First-principles data

| formula | symmetry | theory | remark | result |
|---|---|---|---|---|
| Mo2Si | I4/mcm | r2SCAN | metallic, and in good metals electrons carry most of the heat | electronic contribution to the thermal conductivity at 300 K (Wiedemann–Franz law) 21 W/m·K; B/G 2.01; longitudinal sound velocity 7.15 km s⁻¹; transverse sound velocity 3.91 km s⁻¹; average sound velocity 4.36 km s⁻¹; Debye temperature TD 533 K; minimum lattice thermal conductivity 1.4 W/m·K |
| CrFe2As6 | P2/m | r2SCAN | - | maximum sphere-projected spin moment 2.48 μ_B |